AlMe2Cl adsorbed on amorphous Si3N4 with 4.3 F and 4.3 NH per nm², molecular adsorption, coverage 0.86 nm⁻²
functional: HSE06-D3//r²SCAN+rVV10
remark: not checked against measurements; one small patch, and a learned potential made the glass; counts from the monomer, though the vapour can be largely dimers; the surface is metastable, as it has a lower form
adsorption energy (negative if bound): -1.43 eV

amorphous SiO2 surface bearing 4.1 OH groups per nm², reaction OH* + phenol → OPh* + H2O, 1.45 nm² slab cell, gas phase at 10 Pa
functional: transition-state theory on rev-vdW-DF2//r²SCAN+rVV10
remark: this method missed its lab check on sticking probabilities; one patch of a glass that a learned potential made; the adsorbed and transition states count from slightly different forms of the surface; the slab has a lower form
log₁₀ of the net reaction rate per surface site (s⁻¹) at 150 °C, side reactions ignored: -4.9
log₁₀ of the net reaction rate per surface site (s⁻¹) at 250 °C, side reactions ignored: -4.2
log₁₀ of the net reaction rate per surface site (s⁻¹) at 350 °C, side reactions ignored: -3.6
log₁₀ of the net reaction rate per surface site (s⁻¹) at 450 °C, side reactions ignored: -3.2

reaction Ir(acac)3(g) + 6 HCHO(g) → Ir(s) + 9/2 C2H4(g) + 12 CO(g) + 15/2 H2(g), acac: acetylacetonate
functional: RPBE//rev-vdW-DF2
remark: this method missed its lab check, putting depositions too far uphill
ΔE_elec of reaction: 9.11 eV
ΔrG at 200 °C, pi = 1 bar for every gas: -4.89 eV
ΔrG at 300 °C, pi = 1 bar for every gas: -7.35 eV
ΔrG at 400 °C, pi = 1 bar for every gas: -9.82 eV

Cl at the Σ11 (113)[1-10] STGB in fcc Rh, Rh-site substitution, solute areal density 1.19 nm⁻²
functional: PBEsol + Landauer transport
remark: the same calculation in r2SCAN missed its lab check on pure metals' clean boundaries
excess specific resistance relative to the clean boundary: 0.046 fΩ m²
RA product: 0.248 fΩ m²
average reflection probability R: 36.8 %
Landauer G/A: 1.484 ×10¹⁵ S/m²

an extra Mo atom in amorphous Zn2SiO4, mean over cells' lowest sites
functional: PBEsol on r²SCAN geometries
remark: not checked against measurements; a learned potential made the glass; charge or spin leaves the guest in some cells; an electronic state is unsure
donor level (+/0) above Ev: 2.14 eV

adsorbate-free Mo(110) surface, ordered monolayer of the amine C18H39N (R-NH2 → RNH2*, R = octadecyl)
functional: r²SCAN+rVV10 on rev-vdW-DF2 geometries
remark: this kind of calculation missed its lab check
surface coverage that minimizes the energy per molecule (out of 3.58, 4.09 and 4.77): 3.58 molecules/nm²

the aqueous cleavage of the Si-O bond of Si(CH2Cl)(OH)2-OSiH3 (a cluster model of a low-k film or a silane's monolayer) by acid hydrolysis with H3O⁺, 3 further explicit waters, etchant at 1 mol/L, an alternative to the lowest path found, associative path
functional: PBE0-D3(BJ)/SMD//B3LYP-D4
remark: this method missed its lab check; probably too high, as the hydronium must stay beside the bond
largest free energy barrier at 25 °C measured from the reactants or any preceding minimum: 104.6 kJ/mol

Si(100)-(2×1), with one NH2 and one H on each dimer, and every NH2 on the same side of the row, reaction N-H* + InMe3 → N-InMe2* + CH4 (first ligand exchange), 1.18 nm² cell
functional: ωB97M-V//r²SCAN+rVV10
remark: not checked against measurements
adsorption energy prior to reaction, negative for binding: -1.00 eV
reaction energy after desorption of the gaseous product, relative to the separated reactants: -1.41 eV
energy of the adsorbed products relative to the separated reactants, before desorption: -1.59 eV
product desorption energy: 0.18 eV

Si-Si bond cleavage in SiH(SiH3)(OH)-SiH3 (a cluster model of silicon) by HF2⁻ in aqueous solution, 3 added explicit waters, c(etchant) = 1 mol/L, along the associative path
functional: DLPNO-CCSD(T)/CBS//B3LYP-D4 plus ωB97M-V/SMD solvation
remark: this method missed its lab check
reactant-complex free energy at 25 °C, referenced to the free reactants: 20.6 kJ/mol
ΔG‡(TS1) relative to separated reactants (Si–F formation + 2 H transfers, 25 °C): 66.7 kJ/mol
Gibbs energy change from the separated reactants to the first intermediate (adduct) at 25 °C: 42.7 kJ/mol
free energy of the second transition state (Si–Si bond breaking) with respect to the isolated reactants at 25 °C: 73.5 kJ/mol
Gibbs free energy change at 25 °C from the separated reactants to the second intermediate, with the bond broken and a new group bonded to the central atom: 68.5 kJ/mol
G(TS3, 2 H transfers) − ΣG(isolated reactants) at 25 °C: 74.2 kJ/mol

thermal ALD cycle RuCp2/purge/N2O/purge for Ru growth on Ru(0001), doses: 10 Pa for 2 s then 100 Pa for 10 s, with 5 s purges
functional: a mean-field microkinetic model on optB88-vdW//rev-vdW-DF2 (worse than guessing on published processes)
remark: this model missed its lab check; the model has no sink for the precursor's carbon, so any that stays limits growth; no sign that the precursor is stable
high-temperature end of the ALD window for a scan from 50 to 400 °C: 400 °C

breakup of surface-bound CH3C(CH2)N into surface-bound CH3CCH2 and N fragments on (10-11)-oriented, N-terminated epsilon-phase TaN
functional: rev-vdW-DF2
remark: this method missed its lab check
forward activation barrier from the adsorbed reactant: 1.61 eV

aqueous deprotonation step [Cd(OH)3(H2O)]⁻ → [Cd(OH)4]²⁻ + H⁺
functional: LC-ωPBE-D3(BJ)/SMD//B3LYP-D4 with no outer waters and a literature proton hydration energy
remark: the same calculation in ωB97M-V/SMD missed its lab check; the method's mean absolute error on like measurements is 4.1 log units; a structure keeps a stray imaginary mode
−log₁₀ Ka (T = 25 °C): 19.1

h-BN (space group P63/mmc), interstitial Cl
functional: HSE06
remark: a lower state may be missing; this method missed its lab check on levels
luminescence band width at 300 K for capture of an electron by the defect with charge 0: 0.80 eV

interstitial molecular O2 in amorphous indium zinc oxide (In:Zn = 1:5), charge -2, as a peroxide ion, with O bonded to Zn at 1.91 Å, Zn at 1.93 Å, and O bonded to Zn at 2.02 Å, Zn at 2.18 Å, Zn at 2.37 Å
functional: r²SCAN
remark: a learned potential made the glass
distance between the two bonded oxygen atoms: 1.483 Å
harmonic wavenumber of the highest localised defect vibration (host immobilised): 878 1/cm
average partial charge of that oxygen from Bader analysis: -0.71 e

Mn-doped polar orthorhombic Hf0.5Zr0.5O2 (Pca2₁) with Mn on 3.12% of cation sites and charge-compensating vacancies on 1.56% of O sites, σ = 0, single SQS configuration, Zr16Hf15MnO63
functional: r²SCAN+rVV10
remark: not checked against measurements
bulk modulus (Voigt–Reuss–Hill average): 214 GPa
shear modulus (Voigt–Reuss–Hill average): 107 GPa

H/Ge(100)-(2×1) with H-Ge-Ge-H dimers, etch step (*Ge)2(*GeH)GeF + HF(g) + HF(g) → (*Ge)2GeF2 + *GeH2 + HF(g) (HF breaking the Ge-Ge dimer bond, with a second HF as the proton's relay), A_cell = 1.28 nm²
functional: r²SCAN+rVV10
Ge-F distance at the transition state (a bond that the reaction forms): 2.12 Å
F-H distance at the transition state (a bond that the reaction forms): 1.40 Å
Ge-H distance at the transition state (a bond that the reaction forms): 2.11 Å
F-H distance at the transition state (a bond that the reaction breaks, shorter of two): 0.99 Å
F-H distance at the transition state (a bond that the reaction breaks, longer of two): 0.99 Å
TS bond distance of the Ge–Ge bond cleaved in the reaction: 3.33 Å